Formula	Symmetry	Case	Functional	Remark	Result
C3CrTaTi	Cm	neutral V_Ta (site 2 of 2), 24-atom supercell, elemental reference states	MACE-MPA-0 (machine-learned potential)	doubtful	E_f 5.17 eV
AlCo2Ti3	P4/mmm	-	EAM (force field)	without LO-TO splitting	maximum zone-center phonon frequency (no LO-TO splitting) 297 cm^-1
CoIn2O4 (cobalt indate)	Fd-3m	-	r²SCAN+rVV10	-	maximum spin magnetic moment on a single atom 2.590 μB
ScZrNi2	Fm-3m	neutral Sc vacancy, 32-atom cell, from the pure elements	PBEsol	doubtful	E_f 2.43 eV
(110)-oriented In2N5Sc2Y surface	I4/mmm	7.0 Å thick film	HSE06	-	calculated band gap 1.20 eV
Nb4RuV	P4/mmm	-	PBEsol	-	volume 16.1 Å^3/atom
HfRu3C	Pm-3m	neutral Hf-on-Ru antisite, 40-atom cell	r²SCAN+SOC	-	DOS near E_F (about ±0.4 eV) 0.352 states/eV per atom
CaPd4Sb3Sr2	P-4m2	neutral V_Sb (5-fold site), 30-atom supercell, elemental reference states	OFR2	doubtful: it includes the strain energy of another functional's geometry	E_f 2.70 eV